| crystal | functional | isotropic modulus of rigidity [GPa] | polycrystalline elastic modulus E [GPa] | aggregate Poisson's ratio | elastic stiffness coefficient c11 [GPa] | elastic stiffness coefficient c12 [GPa] | elastic stiffness coefficient c13 [GPa] | experiment |
|---|---|---|---|---|---|---|---|---|
| C15 Mo₂Zr | r²SCANh | 64.8 | 176 | 0.356 | 277 | 167 | 167 | shear modulus 66.1 GPa (C15 Laves, polycrystal, sample with 5% Mo, corrected for porosity, ultrasonic pulse-echo) |
| cubic cadmium telluride | rev-vdW-DF2 | 12.8 | 34.5 | 0.349 | 48.2 | 33.1 | 33.1 | shear modulus 14.2 GPa, Young's modulus 36.5 GPa (polycrystal, 298 K, hot-pressed Irtran), Poisson's ratio 0.41 (zincblende), C11 56.2 GPa (zinc blende, 77 K), C12 36.1 GPa |